Crystal, Space group, Case, Theory, Calculated E_gap [eV]
Mn2ZnTe4, "Fd-3m, #227", +0.75% biaxial strain in the (111) plane, DFT (PBE), 0.00
CrNi3Tl2Se4, P-4m2, -, DFT-LDA, 0.00